| Formula | System | Theory | Remark | Result |
|---|---|---|---|---|
| AlN | Ge incorporated on the Al sublattice, charge 0, spin 1/2, about Cs symmetry, nucleus: Al with 4 N at 1.86 to 1.89 Å, 3.2 Å from the atom with the most spin | HSE06 | this charge is never the stable one | ²⁷Al quadrupolar coupling constant 1.71 MHz; electric field gradient asymmetry parameter 0.74; local spin population from Voronoi analysis 0.015 electrons; s-orbital spin population in the atom's PAW sphere 0.002 electrons; site-projected net spin of p character (PAW sphere) 0.004 electrons; d-projected spin magnetization within the atom's PAW sphere 0.002 electrons |
| α-Al2O3 | complex of a vacancy on the Al sublattice and Cl incorporated on the O sublattice, charge -1, spin 1/2, about C1 symmetry, nucleus: Al with 6 O at 1.85 to 1.97 Å, 3.01 Å from the atom with the most spin | HSE06 | - | ²⁷Al quadrupolar coupling constant 1.61 MHz; electric field gradient asymmetry parameter 0.27; local spin population from Voronoi analysis -0.001 electrons; site-projected net spin of p character (PAW sphere) -0.001 electrons |